the reactant complex of the gas-phase protolysis In(OH)Cl2 + H2O → In(OH)2Cl + HCl, singlet by ωB97X-D3(BJ) → interatomic distance R(In-Cl) for the bond cleaved during the reaction 2.31 Å, Mayer bond order of the reaction's scissile In–Cl bond 0.98, interatomic distance R(H-O) for the bond cleaved during the reaction 0.97 Å, Mayer bond order of the reaction's scissile H–O bond 0.95, In-O bond distance (bond that forms during the reaction) 2.29 Å, MBO(In–O) for the bond formed during the reaction 0.36
the product complex of the gas-phase ligand exchange InCl3 + Al(N(CH3)2)3 → In(N(CH3)2)Cl2 + Al(N(CH3)2)2Cl, singlet by ωB97X-D3(BJ) → interatomic distance R(In-Cl) for the bond cleaved during the reaction 4.59 Å, Mayer bond order of the reaction's scissile In–Cl bond 0.00, interatomic distance R(Al-N) for the bond cleaved during the reaction 1.95 Å, Mayer bond order of the reaction's scissile Al–N bond 0.70, In-N bond distance (bond that forms during the reaction) 2.17 Å, MBO(In–N) for the bond formed during the reaction 0.53